Calculated properties

* pristine Ru(0001), ordered monolayer of the carboxylic acid C12H24O2 (R-COOH → RCOO* + ½ H2, R = undecyl), molecular coverage 5.29 nm⁻², 1 per periodic cell: BEEF-vdW on rev-vdW-DF2 geometries (remark: this kind of calculation missed its lab check; such changes were mostly too negative) overlayer-induced change in work function ΔW -1.60 eV
* pristine Cu(111), ordered monolayer of the carboxylic acid C9H18O2 (R-COOH → RCOO* + ½ H2, R = octyl), molecular coverage 4.55 nm⁻², 1 per periodic cell: BEEF-vdW on rev-vdW-DF2 geometries (remark: this kind of calculation missed its lab check; such changes were mostly too negative) overlayer-induced change in work function ΔW -0.87 eV
* bare α-Al2O3(0001) slab, ordered monolayer of the thiol C11H24OS (R-SH → RS* + H*, R = 11-hydroxyundecyl, H* on a surface anion), molecular coverage 2.56 nm⁻², 1 per periodic cell: rev-vdW-DF2 (remark: this kind of calculation missed its lab check; such changes were mostly too negative) ΔWF upon coating (vacuum-level offset, band bending not included) 0.48 eV
* clean anatase TiO2(101) surface, ordered monolayer of the amine C4H11N (R-NH2 → RNH2*, R = butyl), molecular coverage 3.45 nm⁻², 2 per periodic cell: r2SCAN+rVV10 on rev-vdW-DF2 geometries (remark: this kind of calculation missed its lab check; such changes were mostly too negative) ΔWF upon coating (vacuum-level offset, band bending not included) -2.20 eV